DFT results

1. Sn4Ba in I4/mmm: r²SCAN calculated SOC-corrected band gap 0.00 eV
2. AuCa2Sb in Amm2: r²SCAN+rVV10 calculated SOC-corrected band gap 0.00 eV
3. ScAgSbS4 in Imma: HSE06 calculated SOC-corrected band gap 0.00 eV
4. Au4Mg2LaCa in R-3m: r²SCAN calculated SOC-corrected band gap 0.00 eV
5. ordered Hf0.5Zr0.5Ge in Pmc21: HSE06 calculated SOC-corrected band gap 0.00 eV
6. CoHf2 in Pnma: r²SCAN calculated SOC-corrected band gap 0.00 eV; vs measured: CoHf2 (E9_3, Fd-3m): band gap = 0 eV (a metal, no gap)
7. InPt3Sc2 in P-3m1: r²SCAN calculated SOC-corrected band gap 0.00 eV
8. InPt6Pd2 in C2/m: r²SCAN calculated SOC-corrected band gap 0.00 eV
9. Pt2HfScSr in I-4m2: r²SCAN calculated SOC-corrected band gap 0.00 eV
10. Ba3Ag2Au4 in C2/m: r²SCAN calculated SOC-corrected band gap 0.00 eV
11. ordered In0.75Al0.25Te in Pmn21: HSE06 calculated SOC-corrected band gap 0.00 eV
12. PdTe2Se in P-1: r²SCAN+rVV10 calculated SOC-corrected band gap 0.00 eV
13. PtIrMg6Sr2 in Fm-3m: r²SCAN calculated SOC-corrected band gap 0.00 eV
14. In4PtIrSc2 in Amm2: r²SCAN calculated SOC-corrected band gap 0.00 eV
15. Ir3Rh2Mo3 in Immm: r²SCAN calculated SOC-corrected band gap 0.00 eV
16. Ga2NiTa6 in P-62m: r²SCAN calculated SOC-corrected band gap 0.00 eV
17. NpSc3Tl4Te8 in R-3m: r²SCAN+rVV10 calculated SOC-corrected band gap 0.24 eV
18. Nb3BiTe3 in P63/m: HSE06 calculated SOC-corrected band gap 0.00 eV
19. TaIrB3 in Cmcm: r²SCAN calculated SOC-corrected band gap 0.00 eV
20. Sn2P3O10 in P21/m: HSE06 calculated SOC-corrected band gap 0.00 eV
21. Tl3Ac2Ba in P4/mmm: r²SCAN calculated SOC-corrected band gap 0.00 eV
22. ordered Hf0.75Ti0.25As in P3m1: r²SCAN calculated SOC-corrected band gap 0.00 eV
23. RuMnBi2O8 in Cmmm: r²SCAN+U calculated SOC-corrected band gap 0.00 eV
24. BiAg2GeSe4 in Pmn21: HSE06 calculated SOC-corrected band gap 0.00 eV
25. Pd3Rh3Hf2 in Pmmm: r²SCAN calculated SOC-corrected band gap 0.00 eV
26. SnZn3Ba2Ge4 in P-4m2: r²SCAN calculated SOC-corrected band gap 0.00 eV
27. GaAuBa2Te5 in Cmc21: r²SCAN+rVV10 calculated SOC-corrected band gap 0.00 eV
28. Ce3Pt3In2Sn in Amm2: r²SCAN calculated SOC-corrected band gap 0.00 eV
29. TiTe in P-6m2: HSE06 calculated SOC-corrected band gap 0.00 eV
30. PtLa2S in R-3m: r²SCAN+rVV10 calculated SOC-corrected band gap 0.00 eV
31. TiHf3C2As2 in P3m1: r²SCAN calculated SOC-corrected band gap 0.00 eV
32. Ca2MgPt4Si3 in P-4m2: r²SCAN calculated SOC-corrected band gap 0.00 eV